First-principles data

Q: What does HSE06 on r2SCAN geometries give for an O atom (bonded to 1 In, 1 Ga and 1 Zn at 1.86 to 2.08 Å) in a-InGaZnO4 cooled at a rate of 270 × 10¹² K/s (quenched, defect-free, sample ID 5) (remark: such values missed their lab check; a learned potential made the glass)?
A: The quadrupole coupling C_Q of ¹⁷O is 3.10 MHz.

Task: estimate the LAK on r2SCAN geometries result for an O atom (bonded to 2 In and 2 Zn at 1.92 to 2.16 Å) in amorphous 1:1:2 indium-gallium-zinc oxide (quenched, defect-free, sample ID 4) (remark: such values missed their lab check; a learned potential made the glass).
Answer: quadrupole coupling C_Q of ¹⁷O 1.90 MHz

Task: estimate the LAK on r2SCAN geometries result for an O atom (bonded to 1 In and 3 Zn; 3.46 Å from the defect) at interstitial H (charge -1; as a hydroxyl; nearest metals Zn at 2.0 Å, Zn at 2.2 Å, Zn at 2.6 Å, In at 2.6 Å and Zn at 2.7 Å) in amorphous In-Zn oxide (In:Zn = 1:3) (remark: such values missed their lab check; a learned potential made the glass; it may ionize in a larger cell; metals trap two of the electrons, and in HSE06 such forms are almost never as stable as charge +1).
Answer: quadrupole coupling C_Q of ¹⁷O 2.28 MHz

Task: estimate the r2SCAN with semicore states result for an O atom (bonded to 4 In at 2.08 to 2.33 Å) in In-Zn-O in the amorphous phase (In:Zn at. ratio 1:1) (quenched, defect-free, sample ID 4) (remark: such values missed their lab check; a learned potential made the glass).
Answer: quadrupole coupling C_Q of ¹⁷O -2.25 MHz

Q: What does HSE06 on r2SCAN geometries give for an O atom (bonded to 3 Ga at 1.83 to 1.92 Å) in amorphous Ga-Zn oxide (Ga:Zn = 5:1) (defect-free, quenched sample 1) (remark: such values missed their lab check; a learned potential made the glass)?
A: The quadrupole coupling C_Q of ¹⁷O is 6.09 MHz.

Q: What does LAK on r2SCAN geometries give for an O atom (bonded to 1 In and 3 Zn; 3.60 Å from the defect) at an O vacancy holding one H (charge -1; as H on metal; the missing O was bonded to 2 In and 1 Ga; nearest metals In at 2.0 Å, In at 2.3 Å, Ga at 2.4 Å, Ga at 3.0 Å and Zn at 3.5 Å) in amorphous 3:1:2 indium-gallium-zinc oxide (remark: such values missed their lab check; a learned potential made the glass; metals trap two of the electrons, and in HSE06 such forms are almost never as stable as charge +1)?
A: The quadrupole coupling C_Q of ¹⁷O is 2.87 MHz.

Q: What does HSE06 on r2SCAN geometries give for an O atom (bonded to 1 In, 1 Ga and 2 Zn; 3.41 Å from the defect) at an O vacancy holding one H (charge +1; as H on metal; the missing O was bonded to 1 In, 1 Ga and 1 Zn; nearest metals In at 1.8 Å, Zn at 2.5 Å, Ga at 2.6 Å, In at 3.2 Å and Zn at 3.4 Å) in amorphous 1:1:4 indium-gallium-zinc oxide (remark: such values missed their lab check; a learned potential made the glass)?
A: The quadrupole coupling C_Q of ¹⁷O is -2.85 MHz.

Task: estimate the HSE06 on r2SCAN geometries result for an O atom (neighbours Ga at 1.91 Å (which has 4 O), Zn at 2.01 Å (4 O), In at 2.26 Å (5 O), In at 2.28 Å (5 O); 2.14 Å from the defect) at an O vacancy (charge +2; the missing O was bonded to 1 In, 1 Ga and 2 Zn; nearest metals Zn at 2.0 Å, Ga at 2.1 Å, In at 2.3 Å, Zn at 2.8 Å and Zn at 3.0 Å) in amorphous In-Ga-Zn oxide (In:Ga:Zn = 5:1:6) (remark: such values missed their lab check; a learned potential made the glass).
Answer: quadrupole coupling C_Q of ¹⁷O -2.02 MHz and field-gradient asymmetry η 0.23

Q: What does DFT-r2SCAN give for an O atom (bonded to 3 In and 1 Ga; to 2 In and 1 Ga without the defect; 3.36 Å from the defect) at interstitial H (charge -1; as a hydroxyl; nearest metals Zn at 2.4 Å, Zn at 2.5 Å, In at 2.6 Å, In at 2.6 Å and In at 2.7 Å) in amorphous 2:1:3 indium-gallium-zinc oxide (remark: such values missed their lab check; a learned potential made the glass; metals trap two of the electrons, and in HSE06 such forms are almost never as stable as charge +1; includes a lasting rearrangement of the glass)?
A: The quadrupole coupling C_Q of ¹⁷O is -1.64 MHz and the field-gradient asymmetry η is 0.10.

Task: estimate the DFT-r2SCAN result for an O atom (bonded to 2 In and 1 Ga; 2.93 Å from the defect) at an O vacancy holding one H (charge -1; as H on metal; the missing O was bonded to 1 In and 2 Ga; nearest metals Ga at 1.9 Å, Ga at 2.0 Å, In at 2.2 Å, In at 3.1 Å and Ga at 3.2 Å) in amorphous In-Ga oxide (In:Ga = 1:1) (remark: such values missed their lab check; a learned potential made the glass; it may ionize in a larger cell; metals trap two of the electrons, and in HSE06 such forms are almost never as stable as charge +1; the sign means little, as η is near 1).
Answer: quadrupole coupling C_Q of ¹⁷O 5.78 MHz and field-gradient asymmetry η 0.98

Q: What does HSE06 on r2SCAN geometries give for an O atom (bonded to 2 Ga and 1 Zn; 3.06 Å from the defect) at an O vacancy holding one H (charge +1; as H on metal; the missing O was bonded to 2 Ga and 1 Zn; nearest metals Ga at 1.7 Å, Zn at 1.9 Å, Ga at 2.1 Å, Ga at 2.9 Å and In at 3.5 Å) in amorphous 1:3:2 indium-gallium-zinc oxide (remark: such values missed their lab check; a learned potential made the glass)?
A: The quadrupole coupling C_Q of ¹⁷O is 6.05 MHz.

Task: estimate the DFT-r2SCAN result for an O atom (bonded to 3 In and 1 Ga; 3.58 Å from the defect) at an O vacancy holding two H (charge +2; as one H on metal and a hydroxyl; the missing O was bonded to 1 In and 2 Ga; nearest metals Ga at 1.7 Å, Ga at 2.2 Å, In at 2.4 Å, In at 3.2 Å and Ga at 3.4 Å) in In-Ga-O in the amorphous phase (In:Ga at. ratio 3:1) (remark: such values missed their lab check; a learned potential made the glass; includes a lasting rearrangement of the glass).
Answer: quadrupole coupling C_Q of ¹⁷O 4.95 MHz and field-gradient asymmetry η 0.40